First-principles data

m-Hf0.5Zr0.5O2 (-111) slab in vacuum (P21/c, 3 cation layers), alternating Hf and Zr planes, in-plane lattice parameters relaxed, as-cut areas used, clean surfaces by HSE06 on r2SCAN+rVV10 geometries (remark: not checked against measurements; the k-mesh can miss a band edge) => ionization energy averaged over both surfaces 7.62 eV, E_vac − E_CBM averaged over both faces 2.39 eV, calculated E_gap (counting any surface states) 5.23 eV